Computed values

Crystal & Symmetry & Theory & Volume per atom [Å³/atom] \\
\hline
Cs$_4$Au$_2$PAs & Amm2 & PET-MAD-S 1.6 (machine-learned potential) & 36 \\